Computed values

Sr3VN3 [Cmcm], neutral Sr vacancy (site 2 of 2), 28-atom cell; PBEsol+DMFT; maximum long-time d-shell magnetic moment in the paramagnetic phase: 0.578 μB; max. d-shell μ$_{inst}$: 1.664 μB
MnSb$_{2}$S$_{4}$ [P-1], Se dopant on a S site (site 4 of 4), 1 in every 16 substituted; PBEsol+DMFT (remark: not the ground state); maximum long-time d-shell magnetic moment in the paramagnetic phase: 4.763 μB; max. d-shell μ$_{inst}$: 4.788 μB
Pd$_{2}$Cr$_{2}$C, (10-11) surface slab, ~7 Å thick, indexed on the ordered crystal's axes, outermost Cr replaced by Fe; PBEsol+DMFT; maximum long-time d-shell magnetic moment in the paramagnetic phase: 1.978 μB; max. d-shell μ$_{inst}$: 2.419 μB; mass enhancement m*/m: 2.289
CaAgCu2Ni2 [Imm2]; PBEsol+DMFT; maximum long-time d-shell magnetic moment in the paramagnetic phase: 0.191 μB; max. d-shell μ$_{inst}$: 0.950 μB; mass enhancement m*/m: 1.614
Pt$_{3}$Fe [P4/mmm], Sn dopant on a Fe site, 1 in every 8 substituted; PBEsol+DMFT; maximum long-time d-shell magnetic moment in the paramagnetic phase: 2.943 μB; max. d-shell μ$_{inst}$: 3.074 μB
Ag$_{3}$CrSe$_{4}$ [P-43m], Cd dopant on an Ag site, 8.33% Cd-doped; PBEsol+DMFT; maximum long-time d-shell magnetic moment in the paramagnetic phase: 2.193 μB; max. d-shell μ$_{inst}$: 2.719 μB
CdAl$_{11}$Ni$_{4}$Pt$_{6}$Co$_{2}$ [Cm]; PBEsol+DMFT (remark: not the ground state); maximum long-time d-shell magnetic moment in the paramagnetic phase: 0.752 μB; max. d-shell μ$_{inst}$: 1.470 μB
Zn$_{4}$FeZr [F-43m], neutral Zr vacancy defect, 24-atom supercell; PBEsol+DMFT; maximum long-time d-shell magnetic moment in the paramagnetic phase: 1.865 μB; max. d-shell μ$_{inst}$: 2.454 μB